MACE-MPA-0 (machine-learned potential) predicts that AlIn$_{3}$O$_{6}$ (Cm, no. 8) has an average volume per atom of 12.5 Å^3/atom.
PET-OMat-S (machine-learned potential) gives HfZrCr3N5 (Imm2) an enthalpy of formation of -0.97 eV/atom.
DFT-LDA predicts that GeMgO$_{2}$ (Cmc2$_{1}$, no. 36) (under uniaxial strain of +1.5% in the [010] direction) has a computed electronic band gap of 1.80 eV.
rev-vdW-DF2 gives AsB$_{2}$N (Pmm2, no. 25) an average volume per atom of 13.6 Å^3/atom.